SnGeTe₂, 2D slab / rSCAN (remark: doubtful: it includes the strain energy of another functional's geometry) / ΔH_f: -0.1 eV per atom
K₂FeRuO₆ (R3̄m), 2/2 superlattice / OFR2 (remark: doubtful: it includes the strain energy of another functional's geometry) / ΔH_f: -1.3 eV per atom
AgAuIn₄ (P4/nbm), 1/1 superlattice / PET-MAD-S 1.6 (machine-learned potential) / ΔH_f: -0.1 eV per atom
Sr₂Ag₂Bi₂Se₃S₃ (P1̄), 2/2 superlattice / vdW-DF3-opt1 (remark: doubtful: it includes the strain energy of another functional's geometry) / ΔH_f: -0.9 eV per atom
Mo2CoNi (I4/mmm) / SevenNet-l3i5 (machine-learned potential) / ΔH_f: 0.0 eV per atom
CdHgS₂ (R3m) / r²SCAN (remark: doubtful) / ΔH_f: -0.5 eV per atom
Cr₅Sn (Cmmm) / AM05 (remark: doubtful: it includes the strain energy of another functional's geometry) / ΔH_f: 0.2 eV per atom
V₄MnCrAl₂ (P4̄m2), 1/1 superlattice / SCAN (remark: doubtful: it includes the strain energy of another functional's geometry) / ΔH_f: -0.1 eV per atom